formula  theory  remark  result
Fm-3m K2SiF6(111)/Fm-3m KI(110) stack  r²SCAN+rVV10  -  W_sep 0.20 J/m²; shortest nearest-neighbor distance across the interface 2.77 Å; interface dipole potential -0.72 eV
I4/m Ti5Se4(110)/Fm-3m KH(100) stack  r²SCAN+rVV10  this method failed a lab check: work of separation  W_sep 0.63 J/m²